Computed values

Q: What does vdW-DF3-opt2 give for diamond cubic Sn (remark: the same as without the splitting, since it has no polar mode)?
A: The highest Γ-point phonon frequency including LO-TO splitting is 176 cm⁻¹.
Experiment gives Sn (Fd-3m) a zone-centre LO phonon of 6 THz (α (diamond type)).

Task: estimate the RPBE result for ZnCr2O4 (space group Fd-3m).
Answer: highest Γ-point phonon frequency including LO-TO splitting 627 cm⁻¹